First-principles data

formula & space group & case & theory & remark & result \\
\hline
SiH3Cl* → SiH2Cl* + H* on the Si-terminated tetragonal WSi2(112) surface with 4.0 N(CH3)2/nm² preadsorbed & - & surface cell area 1.24 nm² & rev-vdW-DF2 & not checked against measurements & ΔEr (each adsorbed species calculated separately) -0.64 eV \\
amorphous Ga-Zn oxide (Ga:Zn = 1:1) & - & 11 O atoms (those within 4 Å of the defect) at an O vacancy (charge 0; the missing O was bonded to 2 Ga and 1 Zn; nearest metals Ga at 1.5 Å, Ga at 1.7 Å, Zn at 2.5 Å, Ga at 3.5 Å and Ga at 3.8 Å) & r2SCAN & not checked against measurements; a learned potential made the glass & average initial-state O 1s core-level binding energy shift relative to the same atoms in the defect-free structure 0.03 eV \\
bulk InSb (F-43m) in which 3.12% of the indium sites are occupied by beryllium (impurity density 4.5×10²⁰ cm⁻³) & - & periodically repeated neutral impurity, at the pure host's r2SCAN+rVV10 lattice constants, SOC not included & HSE06 on r2SCAN geometries & this method missed its lab check & theoretical dopant-induced band-gap change ΔEg between host-derived band edges 0.011 eV \\
gaseous TaHF & - & name: fluorohydridotantalum & G0W0@ωB97X-D3(BJ)//ωB97X-D3(BJ) & not checked against measurements; a ground state's spin is unsure & ionization energy of occupied level 1, counted from the highest, degenerate levels grouped 7.7 eV; ionization energy of occupied level 2, counted from the highest, degenerate levels grouped 8.5 eV; ionization energy of occupied level 3, counted from the highest, degenerate levels grouped 11.0 eV; ionization energy of occupied level 4, counted from the highest, degenerate levels grouped 11.4 eV; ionization energy of occupied level 5, counted from the highest, degenerate levels grouped 15.3 eV; ionization energy of occupied level 6, counted from the highest, degenerate levels grouped 16.0 eV \\
Zn at the coincidence interface of Ir(111) with N-terminated TiN(111) & - & one solute atom per 1.02 nm², matched at 16:13 surface cells, rotated by 13.9°, TiN strained by 0.8% and 0.8% & RPBE & the same calculation in r2SCAN missed its lab check; an idealized interface, with no sites tried inside the TiN & Rice-Wang ΔW_sep per solute, solute retained on the cleaved Ir surface (< 0 embrittling) -1.44 eV \\
decomposition of HCOOH* into HCOO* and H* over Ir(211) with MeCp preadsorbed at 1.6 × 10¹⁴ cm⁻² & - & surface cell area 1.82 nm² & harmonic transition-state theory on r2SCAN+rVV10//rev-vdW-DF2 & the same calculation in rev-vdW-DF2 missed its lab check on clean surfaces' barriers; any barrier to entering the layer is left out & log₁₀ of the reaction probability per gas-surface collision at 300 °C, without blocking by the layer 0.0 \\
amorphous Ga-Zn oxide (Ga:Zn = 2:1) & - & Ga atom (bonded to 4 O at 1.78 to 1.92 Å), defect-free, quenched sample 6 & r2SCAN with semicore states & such values missed their lab check; a learned potential made the glass & ⁷¹Ga quadrupole coupling constant (C_Q) -32.4 MHz \\
three-Ga-backed As dangling-bond trap near the HfO2-on-GaAs(110) interface & - & 1.3 Å into the GaAs from interface 1, the upper (110) face of GaAs against HfO2, total charge +1, reaction: As-H + H in a bond of the channel → bare As + H2 & r2SCAN + harmonic transition-state theory & one path at one site in one model; the bonds that change differ from those named; only H's modes are counted; no tunnelling; not checked against measurements & deuterium kinetic isotope effect (kH/kD) on the forward rate constant at 125 °C 3.4; deuterium kinetic isotope effect (kH/kD) on the forward rate constant at 400 °C 2.2 \\
OH-terminated α-cristobalite SiO2(101), 4.9 single SiOH/nm² & - & reaction Fe(CO)5 → Fe(CO)4* + CO (neutral ligand's displacement), 1.63 nm² surface cell & rev-vdW-DF2//r2SCAN+rVV10 & not checked against measurements & surface reaction barrier from the adsorbed reactant, E_act 1.57 eV; transition state energy with respect to the isolated reactants 1.15 eV; Ea,rev (from adsorbed products) 0.33 eV; overall kinetic barrier for reaction and desorption (largest cumulative climb between any state and a later one) 1.57 eV \\
a Ga vacancy near the interface of SiO2 on the polar faces of GaN & - & 3.9 Å into the GaN from interface 2, the N face, (000-1), of GaN against SiO2, at a site bonded to 4 N & TASK & one site in one model; a metastable level in HSE06; the defect moves or rebonds away from this site; not converged with the cell's size; an unsure charge correction; the same calculation in HSE06 missed its lab check & +3/+2 CTL relative to the GaN VBM 0.71 eV \\
cubic zinc-blende AlN with 25% of the cations substituted by Zn and 25% by Ge & - & zero stress, one Al24Zn12Ge12N48 special quasirandom structure (SQS) & PBEsol & not checked against measurements & a 4.440 Å \\
first intermediate in the aqueous cleavage of the Si-Si bond of SiH2(OH)-SiH3 (a cluster model of silicon) by OH⁻ with N(CH3)4⁺ & - & 3 further explicit waters, etchant at 1 mol/L, its parts already together, associative path; at this point: adduct & ωB97M-V/SMD//B3LYP-D4 & - & WBI of the Si–Si bond to the leaving group 0.93; IAO partial charge of the central Si 0.89 e; net atomic charge of the leaving Si from IAO population analysis 0.27 e \\
V_O containing one H in amorphous In_4Ga_1Sn_1O_x & - & 11 sampled electron trap sites, EF at the CBM & HSE06 & a learned potential made the glass; not checked against measurements & percentage of sites favoring the +1 charge state energetically 100 % \\
an O vacancy near the interface of amorphous HfO2 on amorphous Al2O3 & - & 0.9 Å into the amorphous Al2O3 from interface 1 & TASK & one site in one model; a metastable level in HSE06; the same calculation in HSE06 missed its lab check & E(+1/0) − EV, with EV of amorphous HfO2 2.98 eV \\
gas-phase abstraction Mo(PhMe)2 + CH3 → Mo(cyclo[C(CH2)CHCHCHCHCH])(PhMe) + CH4 & - & - & transition-state theory with Eckart tunneling on ωB97M-V//ωB97X-D3(BJ) & not checked against measurements & log₁₀ of the rate coefficient in cm³ molecule⁻¹ s⁻¹ at 100 °C in the high-pressure limit -19.4; log₁₀ of the rate coefficient in cm³ molecule⁻¹ s⁻¹ at 200 °C in the high-pressure limit -18.3; log₁₀ of the rate coefficient in cm³ molecule⁻¹ s⁻¹ at 300 °C in the high-pressure limit -17.4; log₁₀ of the rate coefficient in cm³ molecule⁻¹ s⁻¹ at 400 °C in the high-pressure limit -16.7 \\
F-substituted rutile SnO2(110) (initially bare, 1.6 O/nm² replaced, 2 F per O) & - & reaction O(surface) + 2 HF(g) → 2 F(surface) + H2O(g), 1.29 nm² surface cell & HSE06//r2SCAN+rVV10 & not checked against measurements; sensitive to the slab's thickness & mean ΔE_rxn from zero up to this coverage -1.97 eV; ΔEr averaged over the coverage interval starting at 0.8 nm⁻² and ending at this coverage -2.03 eV \\
B4 ZnO & - & (Na_Zn–V_O) defect complex, total spin moment of 1 μB in the 0 charge state and 0 μB in the -1 charge state & DD-r2SCAN & one charge is never the lowest (negative U) & configuration coordinate displacement ΔQ for the 0/-1 transition 5.57 amu^½ Å; ΔR_max between charge states 0 and -1 0.42 Å \\
double-layer MoSSe with AbA BcB stacking order and Se-terminated outer surfaces (planes Se, Mo, S, S, Mo, Se) & - & +2% in-plane biaxial strain, sites labeled bottom to top, uppercase for anions and lowercase for cations & rev-vdW-DF2 with spin-orbit coupling & not checked against measurements & splitting between the two highest valence bands at K 84 meV; interlayer electrostatic potential difference (top minus bottom, averaged over each layer's atoms) -79.5 mV \\
monoclinic ZrO2 & - & O_i center, total spin moment of 1 μB in the -1 charge state and 0 μB in the -2 charge state & r2SCAN & one charge is never the lowest (negative U); such energies were too low in their lab check & vertical luminescence energy for conduction-band electron capture, initial defect charge -1 1.13 eV \\
MgO & Fm-3m & Li on Mg's site next to Na on Mg's site, charge -1, spin 1/2, about Cs symmetry, nucleus: O with 5 Mg at 2.07 to 2.10 Å and 1 Li at 2.14 Å, 3.07 Å from the atom with the most spin, mean of 2 alike & HSE06 & HSE06, which gave the structure, may spread the hole too far & ¹⁷O isotropic hyperfine coupling constant -1.64 MHz; uniaxial hyperfine constant b of the oxygen-17 nucleus (A∥ = a + 2b) -3.72 MHz; quadrupolar coupling constant χ of oxygen-17 -0.63 MHz; asymmetry of the EFG tensor 0.42; Voronoi atomic spin population ρ 0.020 electrons; net p-electron spin within the atom's projector augmented-wave sphere 0.018 electrons \\
slab model of the monoclinic ZrO2 (001) surface (P21/c, free-standing, 6 cation layers) & - & 2×1 cell, bare faces, 1 beryllium in place of zirconium and 1 oxygen vacancy per 54 Å² cell, dopants in the middle layers & PBEsol on r2SCAN+rVV10 geometries & not checked against measurements; the doped film is only metastable & doping energy per Be atom, wurtzite BeO source and m-ZrO2 sink 2.359 eV per Be; absolute value of the change in the vacuum potential jump on dopant incorporation 0.25 eV \\
CoSi2(111) without adsorbates, its outer trilayer consisting of one Co plane between two Si planes & - & Ga atom (bonded to 3 Cl, and to Co of the surface) of intact adsorbed GaCl3, areal coverage of 0.91 per square nanometer & RPBE ΔSCF on r2SCAN+rVV10 geometries & its lab check passed, but had no case like this; partly dissociated, with a bond stretched by over 18%; its calibration, in a metal, may not carry over; at best metastable, as a reacted form is lower & Ga 2p3/2 core-level binding energy (CLBE, Fermi-level reference, aligned to one measured peak) 1117.35 eV \\
magnesium-doped cubic BN (space group F-43m), 6.25% B-site substitution, 5.3×10²¹ cm⁻³ & - & neutral dopants on a regular lattice, r2SCAN cell of the dopant-free crystal, SOC off & LAK on r2SCAN geometries & not checked against measurements & hole–dopant scattering potential (rms matrix element × cell volume) for states 1.23 Å⁻¹ apart and 0.47 eV from the band edge 63 eV Å³ \\
gaseous Li2(C11H25N2Si)2 (C11H25N2Si has SMILES CC(C)[N-][Si](C)(C)CN1CCCCC1) & - & from the crystal with space group C2/c, 2 formula units per primitive cell & rev-vdW-DF2 & - & electric dipole moment 0.96 D; average bridged Li–Li distance 2.347 Å; average Li–N bond length 2.054 Å \\
In lattice diffusion in face-centred cubic Rh & - & - & r2SCAN & this method missed its lab check & sum of migration energy and any defect formation energy 3.43 eV \\
c-Si & - & (Zn_Si–O_i) defect complex, total spin moment of 1 μB in the -1 charge state and 0 μB in the -2 charge state & HSE06 & the pair isn't bound at some charges & (−2/−1) thermodynamic transition level above the valence band edge 0.97 eV; (−2/−1) thermodynamic transition level below the conduction band edge 0.17 eV \\
reaction Ru(acac)2(CO)2* → Ru(acac)2(CO)* + CO* on Al-terminated RuAl(100) precovered with 2.5 CH3 per nm² & - & 1.61 nm² cell, acac: acetylacetonate & harmonic transition-state theory on optB88-vdW//rev-vdW-DF2 & the same calculation in rev-vdW-DF2 missed its lab check on clean surfaces' barriers; any barrier to entering the layer is left out; may be too fast, as any rise to the separated fragments isn't counted & log₁₀ of the reaction probability per gas-surface collision at 300 °C, without blocking by the layer 0.0 \\
adsorbate-free GaAs(001)-β2(2×4) & - & reaction PH2C(CH3)3(g) → PHC(CH3)3* + H* (dissociative adsorption) at the two atoms of one dimer (bare As and bare As), one of the top dimers, in-plane cell area 2.55 nm² & rev-vdW-DF2//r2SCAN+rVV10 & r2SCAN+rVV10 missed its lab check on barriers; the adsorbed state is at another site & surface reaction barrier from the adsorbed reactant, E_act 1.58 eV \\
Ti2AlN & P63/mmc & V migration by the interstitial mechanism & r2SCAN & - & m_V, lowest-energy state 1.80 Bohr magnetons; defect relaxation volume in the ground state 12.8 Å³; d_min(V-Al) in the lowest-energy configuration 2.31 Å; d_min(V-Ti) in the lowest-energy configuration 2.54 Å \\
Si on Hf's site near the interface of monoclinic HfO2(001) on amorphous SiO2 & - & 0.4 Å into the monoclinic HfO2 from interface 2, at a site bonded to 7 O & TASK & one site in one model; a metastable level in HSE06; includes a wider rearrangement of the stack; involves a charge at which the stack's own anions bond to each other; the same calculation in HSE06 missed its lab check & E(+2/+1) − Ev, m-HfO2 0.56 eV \\
amorphous In-Ga oxide (In:Ga = 1:1) & - & O atom (bonded to 1 In and 2 Ga; 1.92 Å from the defect) at an O vacancy holding two H (charge +2; as one H on metal and a hydroxyl; the missing O was bonded to 2 In and 2 Ga; nearest metals Ga at 2.0 Å, In at 2.3 Å, Ga at 2.3 Å, In at 3.0 Å and In at 3.3 Å) & HSE06 on r2SCAN geometries & such values missed their lab check; a learned potential made the glass & nuclear quadrupole coupling constant C_Q of ¹⁷O 4.16 MHz \\
alpha-SnO & - & (K_Sn–V_O) defect complex, charge +1, atom: Sn with 4 O at 2.14 to 2.50 Å, 4.4 Å from the defect & PBEsol ΔSCF on r2SCAN geometries & such values missed their lab check, which had only other elements & change in tin 3d binding energy from its perfect-crystal value 0.23 eV \\